First-principles data

RbFeF6 [R-3m]; HSE06; orientationally averaged effective hole mass (harmonic average): 4.789 m0; maximum local spin moment: 2.732 μB